Compound, Symmetry, Case, Theory, Result
ReMoO₆, "P4/mmm, #123", 7.5 GPa, DFT-PBE, density of states N(E) averaged over approximately E_F ± 0.2 eV 0.156 states/eV per atom
TiPd₃, "Pm3̄m, #221", with the lattice vectors of TiRh₃, DFT-PBE, mean magnitude of the group velocity on the Fermi surface 2.694 10⁵ m/s